Calculated properties

* TlCdI$_2$Cl (Amm2): DFT-r2SCAN calculated smallest direct band-gap energy E$_g$,dir 2.83 eV
* Ag$_2$AlBS$_4$ (P222$_1$): an optimally tuned hybrid (PBE-based, with a spin-orbit correction) calculated band gap indirectness (E$_{dir}$ − E$_g$) from the optimally tuned hybrid 0.22 eV
* YAgTe2 (R-3m): DFT-r2SCAN magnetic moment 0.0 Bohr magnetons per atom
* Zr$_4$Co$_4$Si$_7$ (I4/mmm): DFT-r2SCAN average volume per atom 14 Å³/atom
* Li$_2$AgF$_6$ (P4$_2$/mnm): DFT-r2SCAN enthalpy of formation -2.0 eV/atom
* Cs$_3$Fe$_2$Cl$_7$F$_2$ (Cm): r2SCAN+U+rVV10 average volume per atom 28 Å³/atom
* lead selenite (P2$_1$/c): DFT-PBE calculated smallest direct band-gap energy E$_g$,dir 3.18 eV [experiment: PbSeO3 (P21/m): band gap = 3.17 eV]
* PBrCl$_4$ (P$\bar{4}$3m): rev-vdW-DF2 enthalpy of formation -0.6 eV/atom